compound	space group	system	method	remark	calculated bandgap [eV]
Ir2Ni	P-3m1, No. 164	+1% uniaxial strain along [11-20]	DFT (LDA)	-	0.00
GaAuBi2	R3m, No. 160	-	DFT-PBEsol	-	0.00
RbAuC2	P4/mmm, No. 123	-	DFT-HSE06	-	3.00
Mg2Cd3S5	Imm2	-	DFT (LDA)	-	1.47
Ti2PtCuAl2	P-6m2, No. 187	-	HSEsol+SOC	-	0.00
BaMgAu2V2O8	P-3, No. 147	on the lattice of BaMgAg2V2O8	r2SCAN+D3(BJ)-ATM	-	1.93
B2 rhodium aluminide	-	-2% biaxial strain in the (110) plane	rev-vdW-DF2	-	0.00
nickel carbodiimide	R-3m, No. 166	-1.5% biaxial strain in the (0001) plane	DFT (LDA)	doubtful: the gap is so narrow that the bands may be crossed or inverted	0.04
Nb5In	P-62m	-	DFT-HSE06	-	0.00
SrPbTeO6	P312, No. 149	+3% shear strain between [0001] and [11-20]	DFT-HSE06	-	3.36
RbPbTlBr6	P312, No. 149	+1.5% biaxial strain in the (11-20) plane, other dimensions held	TASK	-	2.03
thallium tin triiodide	R-3, No. 148	-	HISS	-	3.10